First-principles data

Formula  System  Functional  Remark  Result
Ag solute at the Σ3 (112)[1-10] STGB in fcc Rh  substituting on the most open Rh site, one solute atom per 0.71 nm²  r2SCAN  this method missed its lab check  segregation energy from substitutional solution in bulk rhodium (negative when the solute is bound) -0.38 eV
Co solute atom at a CSL interface of Rh(111) and Ti(0001)  substituting on the most open Rh site, one solute atom per 1.00 nm², matched at 16:13 surface cells, rotated by 13.9°, Ti strained by 1.6% and 1.6%  r2SCAN  not checked against measurements; an idealized interface, with no sites tried inside the Ti; a lower structure may exist  segregation energy from substitutional solution in bulk rhodium (negative when the solute is bound) 0.34 eV
Ge at the coincidence interface of Rh(111) with Ti-terminated TiN(111)  substituting on the most open Rh site, one solute atom per 1.00 nm², matched at 16:13 surface cells, rotated by 13.9°, TiN strained by -0.4% and -0.4%  r2SCAN  not checked against measurements; an idealized interface, with no sites tried inside the TiN  segregation energy from substitutional solution in bulk rhodium (negative when the solute is bound) 0.34 eV
Ta at the Rh(111)/α-quartz SiO2(0001) coincidence interface with O-terminated SiO2  one solute atom per 0.81 nm², matched at 13:4 surface cells, rotated by 13.9°, SiO2 strained by -1.5% and -1.5%  r2SCAN  not checked against measurements; an idealized interface, with no sites tried inside the SiO2; may depend strongly on the coverage  E_seg,min (from a bulk Rh substitutional site, negative if bound) -2.38 eV